DFT results

We ran HSE06 on LiAg₂TaSe₄ (#5) and found that its calculated band gap is 0.0 eV.
We ran PBEsol on Pb₂ZnSnS₄ (#25) and found that its heat of formation is -0.5 eV atom⁻¹.
We ran PBEsol on NaHgSe (C2/m) and found that its length of lattice vector a is 7.323 Å, its lattice constant b is 5.364 Å, its c-axis length is 8.408 Å, its calculated density is 6.098 g/cm3, its mean nearest-neighbour distance is 2.630 Å and its conventional-cell β is 93.64 °.
When InSnCu₂ (#164) (ordered P3̄m1 structure with 75% unlike-atom pairs) is calculated with PBEsol, the average volume per atom is 18 Å³ per atom.